| compound | space group | method | remark | magnetic moment [μB/atom] |
|---|---|---|---|---|
| tetragonal Al1 Ru2 Si2 | #123 | r²SCAN | - | 0.00 |
| LaB3O6 | C2/c | r²SCAN | - | 0.00 |
| tetragonal As2 Cs1 Rh5 Zr1 | #123 | GGA-PBE | - | 0.00 |
| trigonal B1 Pd8 Rh1 | #162 | r²SCAN | - | 0.27 |
| CsSiN2H | Pca21 | r²SCAN+rVV10 | - | 0.00 |
| orthorhombic La5 Ni2 Rh3 | #71 | r²SCAN+rVV10 | - | 0.00 |
| monoclinic F2 K1 Tl1 | #11 | r²SCAN+rVV10 | - | 0.00 |
| orthorhombic Au3 Cl1 I2 | #67 | r²SCAN+rVV10 | - | 0.00 |
| Li4Pd3H3 | P4/mmm | r²SCAN | - | 0.00 |
| rhombohedral Bi2 Mg1 O6 Zr1 | #146 | r²SCAN | - | 0.00 |
| HfTiGa3Sb | Cmcm | r²SCAN | - | 0.00 |
| cubic In3 S4 Ta1 | #217 | r²SCAN+rVV10 | - | 0.00 |
| MgMo2Ga4 | I4/mmm | r²SCAN | - | 0.00 |
| monoclinic yttrium thiophosphate | #12 | r²SCAN+rVV10 | - | 0.00 |
| rock-salt InSe | Fm-3m | GGA-PBE | - | 0.00 |
| tetragonal yttrium oxyfluoride | #93 | r²SCAN | - | 0.00 |
| rhombohedral F6 Sn1 Ti1 | #148 | r²SCAN+rVV10 | - | 0.00 |
| tetragonal Al4 Ba1 | #139 | r²SCAN | - | 0.00 |
| orthorhombic As1 B2 P1 | #33 | r²SCAN+rVV10 | - | 0.00 |
| monoclinic Cl5 Cu1 Rb4 | #12 | r²SCAN+rVV10 | - | 0.00 |
| orthorhombic As1 S2 Te1 Tl3 | #19 | HSE06+D3 | - | 0.00 |
| monoclinic Cl3 Cu1 Hg1 | #15 | r²SCAN+rVV10 | - | 0.00 |
| ScPt2Al | Fm-3m | r²SCAN | - | 0.00 |
| tetragonal Cd1 Se2 Tl2 | #115 | r²SCAN+rVV10 | - | 0.00 |
| zavaritskite (bismuth oxyfluoride) | - | r²SCAN+rVV10 | - | 0.00 |
| ThSF2 | Cmcm | r²SCAN | - | 0.00 |
| orthorhombic Ni1 Si3 Tb1 | #65 | r²SCAN | 4f moments left out | 0.00 |
| FeSb2 | Pnnm | r²SCAN | - | 0.00 |
| 3R-tungsten disulfide | #160 | r²SCAN+rVV10 | - | 0.00 |
| Li2ThN2 | P-3m1 | r²SCAN+rVV10 | - | 0.00 |
| BiRu2Mo4Se8 | P-1 | r²SCAN+rVV10 | the magnetic order is undecided | 0.03 |
| Cs2AgSbCl6 | R-3m | r²SCAN+rVV10 | - | 0.00 |